compound  symmetry  system  functional  result
Ca2Pd3AuSi4  P-4m2  (113) slab  r2SCAN  surface energy 1.2 J/m²
MgCd3Te4  Amm2  -  r2SCAN+rVV10  volumetric mass density 5.25 g cm⁻³; energy relative to the most stable decomposition products 1 meV per atom; cohesive energy per atom 2.61 eV atom⁻¹